Simulation summary

| Compound | Space group | Case | Method | Result |
|---|---|---|---|---|
| Ru | P63/mmc, No. 194 | (0001) cleavage with Te replacing Ru atoms at the fracture plane, 3.95 Te per nm² or 1 per 4 primitive cells of the plane, neutral cell, cut between atomic planes 2.13 Å apart, with Te on the relaxed surface after cleaving | DFT (r2SCAN) | Te Bader charge -0.01 e; minimum Te-Ru distance 2.651 Å; height of tellurium relative to the outermost substrate atom 1.06 Å |
| zincblende CdTe | - | Sn substitutional on Cd, charge 0, atom: Te with 3 Cd at 2.83 Å and 1 Sn at 3.06 Å, 3.1 Å from the defect | DFT (r2SCAN) | ground-state partial charge on tellurium from Bader analysis -0.62 e; Bader charge difference Δq of Te (defective minus pristine crystal) -0.02 e |